compound & symmetry & system & functional & electron work function [eV] \\
\hline
INdO & P4/nmm & 2D slab, 1 ML & PBE+D3(BJ) & 5.18 \\
AsMn2P (010) surface & Pmc21 & 11.8 Å thick film & AM05 & 3.37 \\